## the reaction Mo((CH3)3CN)2(N(CH3)2)2* → Mo((CH3)3CN)2(N(CH3)2)* + N(CH3)2* on Si-terminated Mo3Si(110)
rev-vdW-DF2 results
remark: this method missed its lab check; the barrier may be far too high, as the path may not begin at the reactant's lowest pose
activation barrier from the adsorbed reactant: 0.85 eV

## NbP (space group I4_1md), unsupported 1.09-nm-thick nanosheet with (112) faces, made, 10-atomic-layer slab, asymmetric termination, ordered H adsorption on the Nb-terminated top side at a coverage of 3.4 × 10¹⁴ atoms/cm²
r2SCAN results
remark: magnetic here, unlike the bulk, perhaps spuriously
height of H above the film's highest atom: 1.02 Å
shortest distance from adsorbed H to Nb: 1.94 Å

## C dangling bond (backed by three C, a C on a Si site of the top layer) with added O near the interface of SiO2 on the polar faces of 4H-SiC (model 4), depth 1.1 Å in the 4H-SiC, SiO2 on Si-face (0001), interface 1
r2SCAN results
remark: one site in one model; shallow levels aren't counted; a lower structure may be missing; the passivant also bonds to other atoms; the defect moves or rebonds away from this site; its depth differs with its charge
stable charge with the Fermi level at the VBM of 4H-SiC: 1 e
stable charge with the Fermi level at the CBM of 4H-SiC: -1 e

## beta-Ga2O3 (space group C2/m), N on O's site next to Zn on Ga's site, charge +3, spin 1/2, on the Ga site with 4 O at a mean 1.84 Å and the O site with 3 Ga at a mean 1.91 Å, about Cs symmetry, nucleus: O with 3 Ga at 1.78 to 1.99 Å, 4.22 Å from the atom with the most spin, mean of 2 alike
HSE06 results
principal ¹⁷O hyperfine value (smallest in size): -1.32 MHz
principal ¹⁷O hyperfine value (middle in size): -1.33 MHz
principal ¹⁷O hyperfine value (largest in size): -4.40 MHz
core-polarization part of the isotropic ¹⁷O hyperfine coupling: 0.72 MHz

## SiH2I2 adsorbed on GaN(0001), with OH on three in four of the top Ga atoms and H2O on the rest, coverage 0.95 per nm², intact
r²SCAN+rVV10 results
remark: not checked against measurements; the slab has an unscreened polarization field; the surface is metastable, as it has a lower form; at best metastable, as a reacted form is lower in r2SCAN+rVV10; a bond of the surface opens
adsorption energy (negative if bound): -0.84 eV

## hydroxylated α-Al2O3(0001), with 15.3 bridging OH per nm², C atom (in a molecule with no bond to the surface; bonded to H, 2 C and Ru; one of 8 alike) of intact adsorbed Ru(EtCp)2, coverage 0.73 per nm²
r²SCAN+rVV10 results
bond length C-H: 1.08 Å
bond length C-C: 1.43 Å
bond length C-Ru: 2.19 Å
height above the adsorbate-free surface's top heavy atom: 3.1 Å

## amorphous W36Si14N50 with one W atom replaced by Be, mean value over the sites sampled
RPBE on r²SCAN geometries results
remark: not checked against measurements; a learned potential made the glass; some hops don't start from their lowest state; some hops differ from the host atom's; other atoms move most in some hops; sites were chosen for an easy hop of the host's atom
activation energy of the vacancy hop relative to W's own (barrier difference less binding): -0.87 eV

## TiSi2 (space group Cmcm), Zr on Ti's site, rich limits set by the pure elements or spontaneous vacancies, ignoring other compounds
optB86b-vdW on r²SCAN geometries results
remark: not checked against measurements
solution energy (Ti-rich, Zr from bulk Zr): -0.01 eV
solution energy (Si-rich, Zr from bulk Zr): -1.71 eV